Calculated properties

compound; symmetry; system; theory; remark; result
orthorhombic AgAl2CaZn; Imm2; -; HSE06; -; D(E) averaged from about 0.2 eV below to about 0.2 eV above EF 0.373 states/eV per atom
cubic ordered Mg0.75Hg0.25Se; P-43m; ε_biax = +2.4% in the (111) plane; PBEsol+D3(BJ); -; atomic volume 27.2 A^3/atom
orthorhombic AuGeLaY; Amm2; in the LaYRhGe lattice; HSE06; -; "D(E) averaged from about 0.2 eV below to about 0.2 eV above EF 0.592 states/eV per atom; avg. Fermi velocity vF 3.736 10⁵ m/s"
NiCu2Al4; I4/mmm; -; MACE-MPA-0 (machine-learned potential); -; lowest optical phonon frequency at Γ (imaginary shown as negative) 47.15 1/cm
orthorhombic Bi4Ga5InNP; Pmm2; -; PBEsol; -; lowest optical phonon frequency at Γ (imaginary shown as negative) 27.80 1/cm
rhombohedral As2GeTe4; R-3m; -3.6% uniaxial deformation along [1-100]; rVV10; -; atomic volume 28.9 A^3/atom
rhombohedral AcF6Ga; R-3m; -; r2SCAN; without LO-TO splitting; highest-frequency Γ mode without LO–TO splitting 585 1/cm
tetragonal AsCuGa2S2; I-4m2; -2% uniaxial deformation along [100]; PBEsol+D3(BJ); -; "strain-induced change in total energy 2.763 meV atom⁻¹; uniaxial stress σ (positive in tension) -2.225 GPa"